Computed values

formula; symmetry; theory; bulk modulus [GPa]; observed
Pt2Ru2GeSi3; Pm; SevenNet-0 (machine-learned potential); 126; -
B3 zirconium carbide; -; PET-OMat-S (machine-learned potential); 134; ZrC (Fm-3m): bulk modulus = 206 GPa (298 K)
cubic copper(I) selenide; Fm-3m; LDA; 110; -
NaCl-type cadmium telluride; -; PET-MAD-S 1.6 (machine-learned potential); 50; bulk modulus = 68.7 GPa (6-coordinate, high-pressure phase)
potassium iodide; Fm-3m; PBE+D3(BJ); 13; bulk modulus = 12.3 GPa (single crystal, 298 K, from single-crystal elastic constants)
fluorite-type AuIn2; -; PET-OMat-S (machine-learned potential); 49; -
Sc3AlN4; Cmmm; PBE; 202; -
PbSc2Te4; R-3m; LDA; 36; -